## GeSi$_{4}$C$_{5}$ (P3m1)
HSE06@PBE results
theoretical smallest direct gap: 3.795 eV